DFT results

| Formula | Symmetry | Case | Theory | Remark | Result |
|---|---|---|---|---|---|
| Ti | P6₃/mmc, #194 | Bᵢ diffusion | r2SCAN+rVV10 on rescaled r2SCAN geometries | the same calculation in r2SCAN missed its lab check on diffusivities | energy barrier to diffusion parallel to the (001) plane uncorrected for zero-point vibrations 1.27 eV; diffusion barrier in the (001) plane with r2SCAN zero-point correction 1.24 eV |
| NbAl3 | I4/mmm | F migration by the interstitial mechanism | r2SCAN+rVV10 on rescaled r2SCAN geometries | not checked against measurements; a lower path may have been missed; the barrier differs much at the rougher settings that chose the path | energy barrier to diffusion parallel to the (001) plane uncorrected for zero-point vibrations 0.43 eV; diffusion barrier in the (001) plane with r2SCAN zero-point correction 0.41 eV |
| TiSi₂ | Fddd, #70 | Bᵢ diffusion, with a the shortest axis and c the longest | r2SCAN | not checked against measurements; by separate channels that join only at a higher energy | energy barrier to diffusion parallel to the (001) plane uncorrected for zero-point vibrations 1.70 eV; zero-point-corrected activation energy for migration in the (001) plane 1.67 eV |
| Ru2Al3 | I4/mmm | N migration by the interstitial mechanism | RPBE on rescaled r2SCAN geometries | not checked against measurements; reaching this path from the most stable site may cost more | energy barrier to diffusion parallel to the (001) plane uncorrected for zero-point vibrations 1.07 eV; diffusion barrier in the (001) plane with r2SCAN zero-point correction 1.04 eV |